First-principles data

Compound & Space group & Case & Method & Remark & Result \\
\hline
the gas-phase dissociative ionization e⁻ + HfCl3(SMe) → HfCl2(SMe) + Cl⁺ + 2 e⁻ & - & - & PBE0-D3(BJ)//ωB97X-D3(BJ) & not checked against measurements & reaction threshold energy from thermochemistry at 0 K 18.23 eV \\
Lu-substituted wurtzite Al₀.₆₇Sc₀.₃₃N (8.33% cation-site substitution) & - & cell and ions relaxed to zero stress, single Al₂₈Sc₁₆Lu₄N₄₈ SQS cell & DFT-PBEsol & the same calculation in r2SCAN+rVV10 missed its lab check & square of the thickness-mode electromechanical coupling factor kt 27.3 % \\
silicon-doped wurtzite AlN (18.8% of the cation sites) with 6.25% compensating cation vacancies & - & stress-free, one Al₃₆Si₉N₄₈ SQS, most favourable unconstrained ferroelectric reversal path identified in a cell of 48 f.u. & DFT (LDA) & not checked against measurements & polarization switching barrier 76.8 meV per formula unit \\
an extra O atom in amorphous Ru72B28 & - & in one cell, at the most stable site, with nearby atoms B 1.40, B 1.44, Ru 2.03 Å away & DFT-r2SCAN & a learned potential made the glass & QTAIM charge on O -1.58 e; approximate partial molar volume of oxygen (per atom) 8.3 Å^3; maximum host-atom displacement (B atom) 0.69 Å \\
oxygen-deficient wurtzite ZnO (4.17% of O sites vacant, no charge compensation) & - & no external stress, supercell composition Zn₄₈O₄₆ & DFT (LDA) & not checked against measurements & longitudinal bulk acoustic wave velocity along the c axis, open circuit 6.25 km/s \\
pair of neutral Ne and Os atoms in vacuum & - & spin treatment: unrestricted, state: lowest found & scalar-relativistic r2SCAN & - & net number of unpaired electrons at 1.2 Å 2; net number of unpaired electrons at 1.3 Å 2; net number of unpaired electrons at 1.4 Å 2; net number of unpaired electrons at 1.5 Å 2; net number of unpaired electrons at 1.6 Å 2; net number of unpaired electrons at 1.8 Å 4 \\
the reaction W((CH3)3CN)2(N(CH3)2)2* + O* → W(CH3C(CH2)(CH3)N)((CH3)3CN)(N(CH3)2)2* + OH* on W(110) & - & - & harmonic transition-state theory on rev-vdW-DF2 & this method missed its lab check on barriers & log10 k_fwd (s⁻¹ per site, unit coverages) at 200 °C -1.7; log10 k_fwd (s⁻¹ per site, unit coverages) at 300 °C 0.8; log10 k_fwd (s⁻¹ per site, unit coverages) at 400 °C 2.5; log10 of the reverse rate constant in s⁻¹ at 300 °C, per site at unit coverages 6.0 \\
Mg in place of one Ru atom 0.7 Å below the Ru(10-10) surface & - & - & r2SCAN+rVV10 on rescaled rev-vdW-DF2 geometries & the same calculation in rev-vdW-DF2 missed its lab check on pure metals & formation energy of substitutional Mg on the Ru site (referenced to the elemental solids) -0.47 eV; E_seg (vs. equivalent site 4.6 Å deep, negative when this site is preferred) -1.15 eV \\
CaAuCd & Pnma & r2SCAN structure, axes b < a < c & HSE06 + Boltzmann transport with a constant mean free path & the same calculation in r2SCAN missed its lab check; a component's sign depends on the scattering that is assumed & ordinary low-field Hall coefficient RH for B ∥ a at 295 K (negative for electrons) 2.35 ×10⁻¹⁰ m³/C; low-field ordinary Hall constant at 295 K for a field applied along the b direction (positive if hole-like) -1.36 ×10⁻¹⁰ m³/C; normal Hall coefficient at 295 K in a weak magnetic field parallel to c (negative for n-type conduction) 1.60 ×10⁻¹⁰ m³/C; orientationally averaged weak-field ordinary Hall coefficient at 295 K 0.864 ×10⁻¹⁰ m³/C \\
α-Al₂O₃ & - & C atom occupying an O lattice site, C1 geometry, q = -2 & DFT-r2SCAN & - & mean C–Al distance (defect C to 3 Al neighbours) 1.901 Å; total spin magnetic moment 0 μ_B \\
zinc-blende GaAs & F-43m & N on As's site next to interstitial H, in its lowest form at each charge & DFT-r2SCAN & - & defect relaxation volume in charge state +1 at EF = E_VBM -8.5 Å^3; defect relaxation volume in charge state +1 at EF = E_CBM 9.2 Å^3; gradient of formation energy against tensile biaxial strain, (001) plane, charge +1, p-type limit (EF at VBM) 44 meV/%; strain sensitivity of the defect formation energy under [110] uniaxial tensile stress, signed minimum over orientations (q = +1, Fermi level at VBM) -15 meV/%; maximum strain derivative of the defect formation energy over orientations, uniaxial tension along [110], charge state +1, Fermi level at the VBM 59 meV/% \\
β-Si₃N₄(0001) with mixed NH₂ (6.0 per nm²) and NH (6.0 per nm²) termination & - & reaction N-InMe2* + NH3 → N-InMe(NH2)* + CH4 (co-reactant's ligand exchange; following N-H* + InMe3 → N-InMe2* + CH4; the grafted In is bonded to one N and two NH2 of the surface), lateral cell area of 1.50 nm² & r2SCAN+rVV10 & - & d(H–C) at the TS (bond formed) 1.57 Å; d(In–N) at the TS (bond formed) 2.34 Å; TS bond length of the N–H bond that is cleaved 1.18 Å; TS bond length of the In–C bond that is cleaved 2.92 Å; lower bound on ν‡ (imaginary mode, absolute value) 780 cm^-1 \\
interstitial O in amorphous In2O3 & - & at a site where it rests at charge 0 as a peroxide ion, with O bonded to In at 2.24 Å, In at 2.37 Å, In at 2.47 Å, and O bonded to In at 2.28 Å, In at 2.29 Å, In at 2.31 Å & DFT-r2SCAN & a learned potential made the glass; not checked against measurements, and a related check on crystals missed; the RPA puts such levels lower in energy; one site in one model & charge-state transition level (0/2-) under the CBM 0.31 eV \\
aqueous half-reaction [MoO(OH)(H2O)4]²⁺ + e⁻ ⇌ [Mo(OH)3(H2O)3]⁺ & - & - & ωB97M-V/SMD//B3LYP-D4 with no outer waters and a literature proton hydration energy & this method missed its lab check; the method's mean absolute error on like measurements is 0.49 V & E⁰ vs. standard hydrogen electrode 0.42 V \\
amorphous SiO₂ with 4.1 OH/nm² & - & Mo(CO)6 adsorbed on a full inhibitor layer of HCOOH (bound by HCOOH + OH* → CHO2* + H2O; 4.1 per nm²), less one molecule per cell,, 1.45 nm² supercell, gas pressure 10 Pa & transition-state theory on r2SCAN+rVV10 & not checked against measurements; one patch of a glass that a learned potential made; the slab has a lower form; with estimated vibrations & log10 of the equilibrium fractional coverage of the molecular (non-dissociated) precursor state at 250 °C, ignoring its reactions -4.8 \\
layer of atomic O on the Si-terminated C54-TiSi2(111) surface & - & axes a < b < c, 4.4 O atoms/nm² & BEEF-vdW on rescaled rev-vdW-DF2 geometries & the same calculation in rev-vdW-DF2 missed its lab check on pure metals; the clean surface is partly reconstructed & mean adsorption energy per O atom (O taken from gaseous H2O minus H2, negative if exothermic) -1.16 eV \\
the gas-phase dissociative electron attachment e⁻ + WCl5(NHMe) → WCl4(NHMe) + Cl⁻ & - & - & B2GP-PLYP-D3(BJ)//ωB97X-D3(BJ) & not checked against measurements & reaction threshold energy from thermochemistry at 0 K -1.27 eV \\
Ta(CH₃)₃Cl* dissociation to Ta(CH₃)₂Cl* + CH₃* on Al₃Ta(110)-Al & - & - & RPBE//rev-vdW-DF2 & this method puts whole depositions too far uphill & reaction energy with each species adsorbed separately -0.01 eV \\
La-substituted wurtzite Al₀.₇₅Sc₀.₂₅N (8.33% cation-site substitution) & - & (0001) monodomain film, in-plane biaxial strain -3%, a single quasi-random Al₃₂Sc₁₂La₄N₄₈ configuration & DFT (LDA) & not checked against measurements & stiffness coefficient C11 283 GPa; stiffness coefficient C12 168 GPa; stiffness coefficient C13 126 GPa; stiffness coefficient C33 263 GPa; stiffness coefficient C44 61 GPa \\
MoC & P6̄m2, hexagonal & hydrogen trapped by the carbon vacancy, H coordination: 6 Mo + 8 C, incl. E_f of the C vacancy, μ_H from H₂(g), μ_C from elemental C & r2SCAN+rVV10 on rescaled r2SCAN geometries & not checked against measurements & energy of solution ΔE_sol (ZPE not included) 2.06 eV; solution energy including r2SCAN zero-point energy 2.05 eV \\
nitrogen substituting for oxygen in amorphous InGaZnO₄ generated with a cooling rate of 270 K/ps & - & first coordination shell of the O site before defect formation: Ga 1.83 Å, Zn 2.02 Å, In 2.14 Å, In 2.21 Å & DFT-HSE06 & a learned potential made the glass; not checked against measurements, and a related check on crystals missed; a single hole may be bound too weakly; one site in one model & U_eff -0.03 eV \\
a-ZrO₂ film with TiN(001) top and bottom electrodes and 5.2 × 10¹⁴ extra O atoms/cm² & - & interface #1 & DFT-HSE06 & one small model of the interface; this method failed its lab check & SBH for electrons at the metal/oxide contact 2.13 eV \\
amorphous Ta₂O₅ with 4.7 OH/nm² & - & bis(ethylcyclopentadienyl)ruthenium adsorbed on a full inhibitor layer of aniline (bound by aniline + OH* → C6H6N* + H2O; 3.9 per nm²), less one molecule per cell,, slab cell with a surface area of 1.27 nm² & transition-state theory on HSE06-D3(BJ)//r2SCAN+rVV10 & not checked against measurements; crowded by its periodic images; one patch of a glass that a learned potential made; the slab has a lower form; with estimated vibrations & Arrhenius activation energy Ea,des for desorption of the intact molecule, T = 250 °C 0.69 eV; log10 of the first-order rate constant for molecular desorption in s⁻¹ at 150 °C 10.0; log10 of the first-order rate constant for molecular desorption in s⁻¹ at 250 °C 11.6; log10 of the first-order rate constant for molecular desorption in s⁻¹ at 350 °C 12.6 \\
NaCl-type MgO–BeO superlattice with (001) orientation & - & 7/1 stacking of cation planes, fully relaxed cell, P21 symmetry, pseudocubic setting a ≤ b & r2SCAN+rVV10 & not checked against measurements; functionals give different space groups & mean Mg polar displacement ⟨ua⟩ 0.000 Å; average polar shift of Mg in the b direction 0.036 Å; average Mg polar off-centering along c 0.000 Å; ionic contribution to the polarization based on formal charges 13.5 μC cm⁻² \\
La₃Al & Pm3̄m, cubic & geometry optimized at the r²SCAN level & HSE06 + Boltzmann transport with a constant mean free path & the same calculation in r2SCAN missed its lab check; the lattice has imaginary phonons at 295 K in one or more functionals & nH(295 K) from the magnitude of the mean Hall coefficient 20.9 ×10²² cm⁻³; Hall mobility per nm of mean free path at 295 K 0.255 cm² V⁻¹ s⁻¹ \\
gas-phase reaction SiH3(StBu) → SiH3 + StBu & - & - & PBE0-D3(BJ) & - & Si-S bond length to the leaving ligand in the reactant 2.125 Å; total bond order to the leaving ligand (Wiberg-Mayer analysis) 1.01; relaxed force constant of the dissociating bond 247 N/m; total Bader charge of the departing ligand in the reactant complex -0.68 e; De (frozen fragment geometries) 360 kJ/mol \\
ZrN & Fm3̄m, cubic & Li diffusing interstitially & DFT-r2SCAN & not checked against measurements & Em (3D) 1.42 eV; solution energy at the highest saddle point, relative to bulk Li 5.52 eV \\
SiO2 on 4H-SiC(1-100) & - & C atom (bonded to 3 Si at 1.78 to 1.81 Å; 1.9 Å from the defect's centre; 1.2 Å into the 4H-SiC from the interface) at interstitial H (charge -1; 0.6 Å into the amorphous SiO2 from the interface) in a stack & r2SCAN ΔSCF on HSE06 geometries & atoms' shifts narrowly missed their lab check; one small model of the interface; the H stays a proton, with its electrons on the stack's own atoms & C 1s binding energy minus its average over interior sites of the 4H-SiC without the defect -2.01 eV \\
amorphous HfO₂ with 6.7 OH/nm² & - & reaction CH3O3S* + H2O → MeSO3H + OH* at a full inhibitor layer of methanesulfonic acid (bound by MeSO3H + OH* → CH3SO3* + H2O; 4.2 per nm²), 1.19 nm² supercell, gas pressure 10 Pa & transition-state theory on HSE06-D3(BJ)//r2SCAN+rVV10 & r2SCAN+rVV10 missed its lab check on layers' densities and losses; a higher saddle may lie on the way; an upper limit; one patch of a glass that a learned potential made; the loss may only thin the layer & lg(r_net / s⁻¹) per site, competing pathways excluded, T = 150 °C -19.8; lg(r_net / s⁻¹) per site, competing pathways excluded, T = 250 °C -15.8; lg(r_net / s⁻¹) per site, competing pathways excluded, T = 350 °C -13.1; lg(r_net / s⁻¹) per site, competing pathways excluded, T = 450 °C -11.1 \\
amorphous WO₃ with 4.1 OH/nm² (model of the native oxide on W) & - & reaction O-H* + HfCl4 → O-HfCl3* + HCl at a full inhibitor layer of bis(dimethylamino)dimethylsilane (bound by SiMe2(NMe2)2 + 2 H* → SiC4H13N* + C2H7N; 2.0 per nm²), less one molecule per cell,, 1.46 nm² supercell, gas pressure 10 Pa & transition-state theory on HSE06-D3(BJ)//r2SCAN+rVV10 & not checked against measurements; one patch of a glass that a learned potential made; with estimated vibrations & Arrhenius activation energy for product desorption into the gas phase at 250 °C 0.41 eV; common logarithm of k_des in s⁻¹ for the volatile product at 250 °C 12.0 \\
Ru monomer on Co(0001) with a quarter of the first-layer atoms replaced by Mg & - & - & r2SCAN+rVV10 & this method missed its lab check on metal adatoms; the added element's arrangement is assumed & ΔE_ads from the free atom (negative = exothermic) -5.494 eV \\
Rh5Ge3 & Pbam & r2SCAN structure, axes c < a < b & r2SCAN + Boltzmann transport with a constant mean free path & this method missed its lab check; a component's sign depends on the scattering that is assumed; the bands' parts of the mean Hall coefficient nearly cancel, so unequal scattering could change even its sign & ordinary low-field Hall coefficient RH for B ∥ a at 295 K (negative for electrons) 0.851 ×10⁻¹⁰ m³/C; low-field ordinary Hall constant at 295 K for a field applied along the b direction (positive if hole-like) 2.27 ×10⁻¹⁰ m³/C; normal Hall coefficient at 295 K in a weak magnetic field parallel to c (negative for n-type conduction) 0.115 ×10⁻¹⁰ m³/C; orientationally averaged weak-field ordinary Hall coefficient at 295 K 1.08 ×10⁻¹⁰ m³/C \\